crystal  symmetry  case  theory  remark  result
Co5V  C2/m  -  DFT (r2SCAN)  doubtful  mean atomic volume 11.1 Å^3/atom
HgCd5S4Te2  P1  S-site Se (site 3 of 4), 1 in 16  PET-OMAD-S+D3(BJ) (machine-learned potential)  -  ΔE_sub 0.32 eV
CdCu2SiS3Se  Cm  -  hybrid DFT (HSE06)  -  shortest interatomic contact 2.143 Å
MgCd2SSe2  Immm  neutral Mg vacancy, 30-atom cell, from the pure elements  DFT-PBEsol  -  E_f 3.78 eV
Al3Ni2Pt  P-3m1  -  DFT (r2SCAN)  -  density of states within about 0.4 eV of the Fermi energy 0.409 states/eV per atom
Ba5Bi2OTe  P4/mmm  I substituting for Te, 1 in 4  hybrid DFT (HSE06)  doubtful: it includes the strain energy of another functional's geometry  ΔE_sub 0.89 eV
Ti4GaC2S  P-6m2  -  DFT-PBEsol  -  density of states within about 0.4 eV of the Fermi energy 0.334 states/eV per atom
Al3FeTi3Si2  P-62m  Ti-site vanadium, 16.7% V  hybrid DFT (HSE06)  doubtful: the average over energy may be far from the value at the Fermi level itself, and can even change the other way  density of states within about 0.4 eV of the Fermi energy 0.445 states/eV per atom
MnVCa2O7  Cm  neutral O-site vacancy (site 3 of 5), 33-atom cell  DFT-PBEsol  -  net spin magnetic moment per cell 8 μB; highest spin magnetic moment among all atomic sites 2.168 μB
RhGeTe  Pbca  Te-site Bi, 1 in 8  DFT (r2SCAN)  -  unit-cell parameter a 6.364 Å; unit cell dimension b 6.466 Å; length of lattice vector c 11.67 Å; average of the 4 shortest interatomic distances from the doping site 2.764 Å; ΔV/V (per-atom volumes) 0.732 %
RhIr2(001) surface  Immm  16.2 Å film  v2-sregTM  -  density of states within about 0.2 eV of the Fermi energy 1.305 states/eV per atom
GeS2  P42/nmc  Cr substituting for Ge, 1 in 8  PBEsol+DMFT  -  largest local d moment surviving at long times in the paramagnet 2.032 μB; highest instantaneous on-site magnetic moment of the d electrons 2.510 μB
Mo13Ti3  Amm2  neutral Mo antisite on the Ti site (next to 11 Mo and 3 Ti), 32-atom cell, Ti-rich  hybrid DFT (HSE06)  doubtful: it includes the strain energy of another functional's geometry  E_f 0.15 eV
Pr2O2S  P-3m1  -  LDA+U  -  net magnetization 0.80 μ_B/atom
Ir3Fe3Ni  Cmcm  -  DFT-PBEsol  not the ground state  Poisson's ratio (Hill) 0.255; polycrystalline P-wave velocity 5.230 km s⁻¹; speed of sound (shear waves, polycrystal) 3.000 km s⁻¹; Debye temperature from elastic constants 430.2 K
Y5SbBi4  Immm  -  hybrid DFT (HSE06)  doubtful: it includes the strain energy of another functional's geometry  E_f -1.20 eV per atom
Cs4HF3  Pm-3m  neutral H vacancy, 32-atom cell  DFT (r2SCAN)  -  mean radial shift ⟨Δr⟩ of the defect's first neighbours (negative if inward) 0.056 Å; largest atomic shift in the host crystal 0.056 Å
YHOS  P21/m  -  SevenNet-l3i5 (machine-learned potential)  -  mean atomic volume 15.9 Å^3/atom
Sn2In3IrLa3  P-62m  La-site Y, 16.7% Y  rev-vdW-DF2  -  density of states within about 0.4 eV of the Fermi energy 0.426 states/eV per atom
Zn2AuMg(100) surface  I-4m2  12.2 Å film  TM  -  theoretical band gap 0.00 eV
Zn3Mg2SSe4  R3m  -  PET-OMat-S (machine-learned potential)  -  mean atomic volume 24.2 Å^3/atom
CdCu2O4  I41/a  O-site N, 1 in 16  r2SCAN+D3(BJ)-ATM  -  net spin magnetic moment per cell 1 μB; highest spin magnetic moment among all atomic sites 0.651 μB
AlZn2LiO4  I-42m  Al-site Pb, 1 in 5  hybrid DFT (HSE06)  doubtful: it includes the strain energy of another functional's geometry  ΔE_sub 7.16 eV
Sn3GeSi10  Cm  Bi substituting for Si (site 9 of 10), 1 in 50  DFT-PBEsol  -  ΔE_sub 1.29 eV